DFT results

Zr8SiCN6 (C2/m, monoclinic)
functional: DFT (r2SCAN)
volume: 13 Å³/atom

bismuth tetratitanate (Bi2Ti4O11) (C2/m, monoclinic), Si replacing Bi (Si_Bi), 1 in 4
functional: DFT (LDA)
net spin moment of the cell: 1 μB
largest spin moment on one atom: 0.707 μB

(110) zincblende silicon carbide surface, 9.3 Å film, hydrogen-capped
functional: rSCAN
electron affinity: 2.9 eV

W2Mo, (001)-oriented slab, about 14 Å thick, with Ru for the outermost W
functional: DFT-PBEsol
work function: 4.5 eV

thorium silicate (ThSiO4), (110)-oriented slab, about 13 Å thick
functional: DFT (LDA)
electron affinity: 3.1 eV

tantalum pentoxide (Ta2O5), (010)-oriented slab, about 13 Å thick
functional: WC
theoretical band gap: 0.7 eV

InB5N6 (Cm, monoclinic), C replacing N (C_N) (site 4 of 4), 5.56% C
functional: HSE06@PBE
remark: doubtful
theoretical widest gap near the Fermi level: 1.423 eV

Sn4SeS7 (P3m1, trigonal)
functional: r2SCAN+D3(BJ)
formation energy: -0.6 eV/atom

(100) B27 titanium monosilicide surface, 16.3 Å film
functional: DFT-PBE
surface energy: 2.3 J/m2

Sc3AlN4 (C2/m), (010) surface, 4.6 Å film
functional: DFT (LDA)
electron affinity: 3.6 eV

Mn2VSbTe5 (P3m1, trigonal), nanosheet, 1 layer
functional: DFT (LDA)
remark: doubtful
work function: 5.1 eV

MgZnO2 (R-3m, rhombohedral), neutral O vacancy defect (Vac_O) (next to 6 Mg), 32-atom cell
functional: HSE06@PBE
theoretical widest gap near the Fermi level: 1.772 eV
theoretical gap between filled and empty levels: 1.174 eV
measured: Mg0.5Zn0.5O (alloy): band gap 4.5 eV (film)

TaNb2N3 (P-6m2)
functional: AM05
density of states within about 0.4 eV of the Fermi level: 0.110 states/eV per atom

NbMoIr2Si2 (Pmc21, orthorhombic)
functional: SevenNet-l3i5 (machine-learned potential)
volume: 15 Å³/atom

scandium aluminate (ScAlO3) (C2/m, monoclinic), (001) facet, 6.4 Å film
functional: DFT-PBE
ionization potential: 6.2 eV

ThRhGa (P31m, trigonal), neutral antisite Th on the Rh sublattice (Th_Rh) (next to 6 Ga and 3 Th), 27-atom cell
functional: DFT (r2SCAN)
mean outward shift of the defect site's first shell of neighbours: 0.213 Å
largest shift of a host atom: 0.326 Å